DFT results

the reaction HCOOH* → CHOH* + O* on Ru(0001) precovered with 1.3 chd per nm² (1.59 nm² cell, chd: 1,3-cyclohexadiene) was studied in RPBE//rev-vdW-DF2 (remark: the search may have missed a lower arrangement of the layer; the clean surface's cell may differ in width), where its TS energy shift, covered minus clean surface, gas-referenced equals 0.16 eV.